Calculations on a Zn atom (neighbours O at 1.89 and 1.98 Å; H at 1.69 and 1.73 Å; nearest metal Zn at 2.95 Å; 1.69 Å from the defect) at an O vacancy holding two H (charge 0; as two H on metals; the missing O was bonded to 1 Ga and 2 Zn; nearest metals Zn at 1.7 Å, Ga at 2.2 Å, Zn at 2.6 Å, Zn at 3.3 Å and Ga at 3.7 Å) in a-InGaZnO4 (low density, 5.53 g/cc) with LAK on r²SCAN geometries (remark: such values missed their lab check; a learned potential made the glass; includes a lasting rearrangement of the glass) yield a quadrupole coupling C_Q of ⁶⁷Zn of 16.6 MHz and a field-gradient asymmetry η of 0.54.